Simulation summary

compound & space group & measured & method & formation energy [eV per atom] \\
\hline
monoclinic indium monoselenide & C2/m & InSe (phase not stated): formation enthalpy = -118 kJ/mol (powder, 298.15 K, uncertainty 13 kJ/mol, auxiliary data not documented, oxygen combustion calorimetry) & RPA@r2SCAN & -0.61 \\